Within DFT (r2SCAN), orthorhombic ZnAuSr2 in Amm2 is found to have a visible light transmission (VLT) through a 10 nm film of 53 %, a width of the energy range where the principal components of Re ε differ in sign of 0.00 eV and a ⟨ε2^inter⟩ (800–2500 nm) of 35. LaAu2 in P6/mmm was studied in DFT (r2SCAN), where its visible light transmission (VLT) through a 10 nm film equals 45 %, its width of the energy range where the principal components of Re ε differ in sign equals 0.00 eV and its ⟨ε2^inter⟩ (800–2500 nm) equals 34. tetragonal CuNi3 in I4/mmm was studied in DFT (r2SCAN), where its visible light transmission (VLT) through a 10 nm film equals 24 %, its width of the energy range where the principal components of Re ε differ in sign equals 0.00 eV and its ⟨ε2^inter⟩ (800–2500 nm) equals 48. SrCaAu2 in Amm2 was studied in DFT (r2SCAN), where its visible light transmission (VLT) through a 10 nm film equals 55 %, its width of the energy range where the principal components of Re ε differ in sign equals 0.00 eV and its ⟨ε2^inter⟩ (800–2500 nm) equals 24.